{"formula": "Ag2Mo2O7", "sg": "P-1", "xc": "r²SCAN", "net magnetic moment μ [μ_B/atom]": 0.00}
{"formula": "InTlCl2", "sg": "C2/m", "xc": "vdW-DF-cx", "net magnetic moment μ [μ_B/atom]": 0.00}
{"formula": "MgPtF6", "sg": "R-3", "xc": "r²SCAN", "net magnetic moment μ [μ_B/atom]": 0.00}
{"formula": "Na4ZnPCl3", "sg": "P-3m1", "xc": "r2SCAN+rVV10", "net magnetic moment μ [μ_B/atom]": 0.00}
{"formula": "Cu3AuI4", "sg": "P-43m", "xc": "r2SCAN+D4", "net magnetic moment μ [μ_B/atom]": 0.00}
{"formula": "In4NiSr", "sg": "Cmcm", "xc": "r²SCAN", "net magnetic moment μ [μ_B/atom]": 0.00}
{"formula": "Ni3Pd3Ge2As", "sg": "P-62m", "xc": "DFT-LDA", "net magnetic moment μ [μ_B/atom]": 0.00}
{"formula": "CuLa3Li4", "sg": "P4/mmm", "xc": "r²SCAN", "net magnetic moment μ [μ_B/atom]": 0.00}
{"formula": "Sc2NF2", "sg": "P-3m1", "xc": "GGA-PBE", "net magnetic moment μ [μ_B/atom]": 0.00}
{"formula": "Ba3Sc2H2O5", "sg": "I4/mmm", "xc": "r2SCAN+rVV10", "net magnetic moment μ [μ_B/atom]": 0.00}
{"formula": "AlCsTe2", "sg": "I-42d", "xc": "HSE", "net magnetic moment μ [μ_B/atom]": 0.00}
{"formula": "Hg3SiF6", "sg": "P2/m", "xc": "rev-vdW-DF2", "net magnetic moment μ [μ_B/atom]": 0.00}
{"formula": "Tl2MoO4", "sg": "P-1", "xc": "r2SCAN+rVV10", "net magnetic moment μ [μ_B/atom]": 0.00}
{"formula": "KBa2NH2", "sg": "P-3m1", "xc": "r2SCAN+D3", "net magnetic moment μ [μ_B/atom]": 0.00}
{"formula": "W2RbSbO8", "sg": "P2/c", "xc": "r2SCAN+rVV10", "net magnetic moment μ [μ_B/atom]": 0.00}
{"formula": "SnAg3", "sg": "Pmm2", "xc": "r²SCAN", "net magnetic moment μ [μ_B/atom]": 0.00}